compound, case, functional, remark, IP [eV]
WMoSe4, sheet, HSE, -, 5.61
ordered Bi₂Se₀.₅Te₂.₅, nanosheet, HSE06@PBE, "doubtful: the k-points may have missed a band edge, or a crossing of bands", 5.57